Calculations on the gas-phase abstraction Ru(C6H6)(chd) + Cl → Ru(cyclo[CH2CHCHCHCHCH])(C6H6) + HCl (chd: 1,3-cyclohexadiene) with transition-state theory with Eckart tunneling on r2SCAN-D4//ωB97X-D3(BJ) (remark: not checked against measurements; in ωB97M-V at 300 °C it's limited by collisions, so only an upper bound; overstated, as the saddle lies below the reactants) yield a log10(k$_{∞}$/cm³ molecule⁻¹ s⁻¹) at 100 °C of -9.4, a log10(k$_{∞}$/cm³ molecule⁻¹ s⁻¹) at 200 °C of -9.4, a log10(k$_{∞}$/cm³ molecule⁻¹ s⁻¹) at 300 °C of -9.3 and a log10(k$_{∞}$/cm³ molecule⁻¹ s⁻¹) at 400 °C of -9.3. With transition-state theory with Eckart tunneling on r2SCAN-D4//ωB97X-D3(BJ), we obtain for the vapor-phase conversion of MoO$_{2}$I$_{2}$ and CO to MoOI$_{2}$ and CO$_{2}$ via oxygen transfer (remark: the same calculation in ωB97M-V missed its lab check on rates; needs a change of spin, so may be far slower) a log10 of the high-pressure-limit rate constant (cm³ molecule⁻¹ s⁻¹) for the singlet pathway at 100 °C of -26.6, a log10 of the high-pressure-limit rate constant (cm³ molecule⁻¹ s⁻¹) for the singlet pathway at 200 °C of -23.9, a log10 of the high-pressure-limit rate constant (cm³ molecule⁻¹ s⁻¹) for the singlet pathway at 300 °C of -22.1 and a log10 of the high-pressure-limit rate constant (cm³ molecule⁻¹ s⁻¹) for the singlet pathway at 400 °C of -20.8. With transition-state theory with Eckart tunneling on CCSD(T)//ωB97X-D3(BJ), we obtain for the gas-phase oxygen atom transfer reaction PtCl₂(CO) + N₂O → PtOCl₂(CO) + N₂ (remark: the same calculation in ωB97M-V missed its lab check on rates; needs a change of spin, so may be far slower; strong spin-orbit coupling is left out; its basis overbinds saddles with such heavy atoms, so the barrier is probably too low) a log10 of the high-pressure-limit rate constant (cm³ molecule⁻¹ s⁻¹) for the singlet pathway at 100 °C of -25.2, a log10 of the high-pressure-limit rate constant (cm³ molecule⁻¹ s⁻¹) for the singlet pathway at 200 °C of -22.6, a log10 of the high-pressure-limit rate constant (cm³ molecule⁻¹ s⁻¹) for the singlet pathway at 300 °C of -20.8 and a log10 of the high-pressure-limit rate constant (cm³ molecule⁻¹ s⁻¹) for the singlet pathway at 400 °C of -19.6. Calculations on the gas-phase protolysis Ir(EtCp)(chd) + HI → Ir(chd)I + EtCpH (EtCpH: 1-ethylcyclopentadiene, chd: 1,3-cyclohexadiene) with transition-state theory with Eckart tunneling on r2SCAN-D4//ωB97X-D3(BJ) (remark: the same calculation in ωB97M-V missed its lab check on rates) yield a log10(k$_{∞}$/cm³ molecule⁻¹ s⁻¹) at 100 °C of -22.9, a log10(k$_{∞}$/cm³ molecule⁻¹ s⁻¹) at 200 °C of -21.1, a log10(k$_{∞}$/cm³ molecule⁻¹ s⁻¹) at 300 °C of -19.8 and a log10(k$_{∞}$/cm³ molecule⁻¹ s⁻¹) at 400 °C of -19.0. With transition-state theory with Eckart tunneling on ωB97M-V//ωB97X-D3(BJ), we obtain for the gas-phase protolysis WH2Cp2 + N2H4 → WH(NH2NH)Cp2 + H2 (remark: this method missed its lab check on rates) a log10(k$_{∞}$/cm³ molecule⁻¹ s⁻¹) at 100 °C of -50.1, a log10(k$_{∞}$/cm³ molecule⁻¹ s⁻¹) at 200 °C of -42.5, a log10(k$_{∞}$/cm³ molecule⁻¹ s⁻¹) at 300 °C of -37.5 and a log10(k$_{∞}$/cm³ molecule⁻¹ s⁻¹) at 400 °C of -33.9. Calculations on the gas-phase ligand exchange SnCl4 + Al(CH3)3 → Sn(CH3)Cl3 + Al(CH3)2Cl with transition-state theory with Eckart tunneling on ωB97M-V//ωB97X-D3(BJ) (remark: not checked against measurements; overstated, as the saddle lies below the reactants) yield a log10(k$_{∞}$/cm³ molecule⁻¹ s⁻¹) at 100 °C of -14.4, a log10(k$_{∞}$/cm³ molecule⁻¹ s⁻¹) at 200 °C of -14.4, a log10(k$_{∞}$/cm³ molecule⁻¹ s⁻¹) at 300 °C of -14.4 and a log10(k$_{∞}$/cm³ molecule⁻¹ s⁻¹) at 400 °C of -14.4. With transition-state theory with Eckart tunneling on PW6B95-D3(BJ)//ωB97X-D3(BJ), we obtain for the oxidative addition Co(CO)$_{2}$(NO)(g) + CH$_{4}$(g) → CoH(CH$_{3}$)(CO)$_{2}$(NO)(g) (remark: the same calculation in ωB97M-V missed its lab check on rates; spin-contaminated; may be far slower at low pressure) a log10(k$_{∞}$/cm³ molecule⁻¹ s⁻¹) at 100 °C of -32.8, a log10(k$_{∞}$/cm³ molecule⁻¹ s⁻¹) at 200 °C of -28.6, a log10(k$_{∞}$/cm³ molecule⁻¹ s⁻¹) at 300 °C of -25.9 and a log10(k$_{∞}$/cm³ molecule⁻¹ s⁻¹) at 400 °C of -23.9. With transition-state theory with Eckart tunneling on ωB97M-V//ωB97X-D3(BJ), we obtain for the gas-phase reaction MoCl5 + cyclo[NHSiH2NHSiH2] → Mo(NHSiH2NHSiH2Cl)Cl4 (second reactant: a molecular model of a silazane ring of two Si; surface modeled: silicon nitride) (remark: not checked against measurements; a structure keeps a stray imaginary mode; overstated, as the saddle lies below the reactants) a log10(k$_{∞}$/cm³ molecule⁻¹ s⁻¹) at 100 °C of -9.7, a log10(k$_{∞}$/cm³ molecule⁻¹ s⁻¹) at 200 °C of -10.7, a log10(k$_{∞}$/cm³ molecule⁻¹ s⁻¹) at 300 °C of -11.6 and a log10(k$_{∞}$/cm³ molecule⁻¹ s⁻¹) at 400 °C of -12.2.